Simulation summary

crystal & functional & remark & thermochemical onset at 0 K [eV] \\
\hline
Rh(CO)$_2$ + Br⁻ channel of DEA to gaseous RhBr(CO)$_2$ & PBE0-D3(BJ)//ωB97X-D3(BJ) & not checked against measurements & -0.07 \\
RhF + Cl⁻ channel of DEA to gaseous RhFCl & ωB97M-V//ωB97X-D3(BJ) & not checked against measurements & -0.17 \\